{"formula": "amorphous In-Ga-Zn oxide (In:Ga:Zn = 4:1:1)", "case": "O atom (bonded to 3 In and 2 Zn at 2.05 to 2.61 Å), defect-free, quenched sample 5", "xc": "HSE06 on r2SCAN geometries", "remark": "such values missed their lab check; a learned potential made the glass", "C_Q(¹⁷O) [MHz]": -1.91}